At the HSE06 ΔSCF on r²SCAN geometries level, a hydroxyl's O at interstitial H (charge +1) in amorphous In-Ga-Zn-O (In:Ga:Zn = 1:4:1) (remark: a learned potential made the glass; without the cell's charged background, about 0.2 eV higher per unit of positive charge; some sites include a lasting rearrangement of the glass) shows an average O 1s chemical shift from the mean oxygen binding energy in the defect-free film (32 sites) of 1.41 eV, an O 1s core-level shift (CLS) from the mean O 1s BE of the defect-free film, minimum across 32 sites of 0.57 eV, an O 1s core-level shift (CLS) from the mean O 1s BE of the defect-free film, maximum across 32 sites of 2.21 eV, a mean O 1s core-level binding-energy shift over the 7 sites bonded to 2 Ga (relative to the O mean in the defect-free film) of 1.50 eV, an O 1s core-level binding energy shift relative to the O average in the defect-free film, averaged over the 6 sites bonded to 1 Ga and 1 Zn of 1.45 eV and an O 1s core-level binding energy shift relative to the O average in the defect-free film, averaged over the 6 sites bonded to 1 In and 1 Ga of 1.36 eV.
At the r²SCAN+rVV10 level, the reaction Ga-O-H* + AlMe3 → Ga-O-AlMe2* + CH4 (next cycle's ligand exchange; following O-H* + GaMe3 → O-GaMe2* + CH4 and then O-GaMe2* + H2O → O-GaMe(OH)* + CH4 and then O-GaMe(OH)* + H2O → O-Ga(OH)2* + CH4; the grafted Ga is bonded to one O and one OH of the surface) on OH-terminated α-cristobalite SiO2(101) with 4.9 OH nm⁻² as single silanols (simulation box cross-sectional area: 1.63 nm2) (remark: this method missed its lab check on barriers; the starting surface has a lower form) shows a forward barrier from the adsorbed state of 0.79 eV, a TS energy relative to isolated reactants of -0.71 eV and a backward activation energy from the adsorbed product complex of 1.50 eV.
According to r²SCAN, the 15 non-hydroxyl O atoms (those within 4 Å of the defect) at interstitial H (charge +1; as a hydroxyl; nearest metals Ga at 2.5 Å, Ga at 2.6 Å, Ga at 2.8 Å, Ga at 2.9 Å and In at 3.1 Å) in amorphous ternary oxide containing indium and gallium in a mole ratio of 1 to 2 (remark: not checked against measurements; a learned potential made the glass; includes a lasting rearrangement of the glass; without the cell's charged background, about 0.2 eV higher per unit of positive charge) has an average O 1s XPS binding-energy shift (initial-state approximation, referenced to the same atoms without the defect) of 0.14 eV.
According to r²SCAN with HSE06 band edges, Na(i) in ordered Ga0.25Al0.75P (space group #215) (ordered alloy, at the chemical-potential limit that minimizes the defect formation energy, μ_Na = -0.5 eV referenced to the element) (remark: a lower state may be missing; not checked against measurements) has a formation energy at the VBM for charge state +1 of 0.39 eV and a formation energy with the Fermi level at midgap of 1.54 eV.
According to r²SCAN+rVV10, the ligand transfer F* + SnCl4 → Cl* + SnFCl3, which hands Cl to a top Ga atom (originally bonded to 3 F and 2 O) on fluorinated β-Ga2O3(010) with 11.6 F/nm² (periodic surface cell, 1.37 nm² in area) (remark: not checked against measurements; the surface is metastable, as it has a lower form) has an energy of the deepest minimum found relative to the separated reactants of -1.93 eV and a reaction energy from the most strongly bound state found to the separated products of 1.87 eV.
At the r²SCAN+rVV10 level, the band of the symmetric Si-C stretch of CH3 bonded to Si (one mode per cell) at the reacting site after the step SiMe2(NMe2)2 → SiMe2(NMe2)* + NMe2* on HfO2(-111) (monoclinic, clean surface) (computational cell 1.3 nm² in area) (remark: the product may have lower forms) shows an average interatomic distance in the bonds that stretch of 1.850 Å, a bond-parallel Cartesian force constant k∥ between the two bonded atoms of 15.7 eV/Å² and a contribution of the assigned motion to the band of 61 %.
According to r²SCAN, B(i) in zirconium nitride (space group #225) (ground-state configuration, B kicks out N and occupies its site, 1 N neighbours, host N off lattice sites, B supplied by B2H6 with H2 evolved) (remark: not checked against measurements) has an E_sol (no ZPE) of 3.65 eV and a ZPE-corrected solution energy of 3.33 eV.
According to HSE06, C on Si's site near the interface of SiO2 on the polar faces of 4H-SiC (model 3) (5.1 Å into the amorphous SiO2 from interface 1, the Si face, (0001), of 4H-SiC against SiO2, at a site bonded to 4 O) (remark: one site in one model; this method missed its lab check) has an isotropic C-13 hyperfine coupling of the atom with the most spin at charge state -1 of 407.5 MHz.
According to LAK ΔSCF on r²SCAN geometries, an O atom (neighbours Ga at 1.84 Å (which has 4 O), Zn at 1.87 Å (4 O), Ga at 1.93 Å (3 O); 2.63 Å from the defect) at an O vacancy holding one H (charge -1; as H on metal; the missing O was bonded to 2 Ga and 2 Zn; nearest metals Zn at 1.8 Å, Zn at 2.2 Å, Ga at 2.7 Å, Ga at 3.1 Å and Ga at 3.4 Å) in amorphous In-Ga-Zn oxide (In:Ga:Zn = 1:3:6) (remark: not checked against measurements; a learned potential made the glass; it may ionize in a larger cell; metals trap two of the electrons, and in HSE06 such forms are almost never as stable as charge +1; without the cell's charged background, about 0.2 eV higher per unit of positive charge) has an O 1s core-level binding energy shift relative to the O average in the defect-free film of -0.02 eV.
At the r²SCAN level, an In atom (bonded to 5 O; 2.56 Å from the defect) at interstitial H (charge -1; as a hydroxyl; nearest metals Ga at 2.4 Å, In at 2.6 Å, In at 2.7 Å, In at 2.7 Å and In at 3.2 Å) in amorphous In-Ga-Zn oxide (In:Ga:Zn = 10:1:1) (remark: not checked against measurements; a learned potential made the glass; metals trap two of the electrons, and in HSE06 such forms are almost never as stable as charge +1; includes a lasting rearrangement of the glass; without the cell's charged background, about 0.2 eV higher per unit of positive charge; with the core hole its sign may differ) shows an In 1s XPS binding energy shift (initial-state approximation) referenced to the mean of all In sites in the defect-free film of 0.25 eV and an In 1s binding energy shift in the initial-state approximation, relative to the same atom without the defect of 0.19 eV.
At the transition-state theory on r²SCAN+rVV10 level, the reaction SiH3(NiPr2) → SiH3* + NiPr2* (dissociative adsorption) on clean buckled-dimer Ge(100)-p(2×2) (slab model with a 1.28 nm² lateral cell) (remark: this method missed its lab check on barriers) shows a log10 of the rate coefficient in s⁻¹ for crossing the barrier out of the adsorbed state at 100 °C of 3.6, a log10 of the rate coefficient in s⁻¹ for crossing the barrier out of the adsorbed state at 200 °C of 5.4, a log10 of the rate coefficient in s⁻¹ for crossing the barrier out of the adsorbed state at 300 °C of 6.6 and a log10 of the rate coefficient in s⁻¹ for crossing the barrier out of the adsorbed state at 400 °C of 7.5.
According to HSE06 ΔSCF on r²SCAN geometries, a metal with a share of the trapped electrons at an O vacancy (charge 0) in InGaZnO4 (amorphous, low density, 5.24 g/cm³) (remark: not checked against measurements; a learned potential made the glass; some sites aren't minima in HSE06; some sites include a lasting rearrangement of the glass) has a site-averaged Ga 2p CLS (26 Ga sites, site BE minus mean Ga BE in the defect-free film) of -0.38 eV, a minimum Ga 2p core-level binding-energy shift over 26 Ga sites (relative to the Ga mean in the defect-free film) of -0.76 eV, a Ga 2p BE shift vs. the defect-free film's Ga mean (highest of 26 sites occupied by Ga) of 0.16 eV and a 1σ scatter in ΔEB(Ga 2p) over 26 sites where the atom is Ga of 0.26 eV.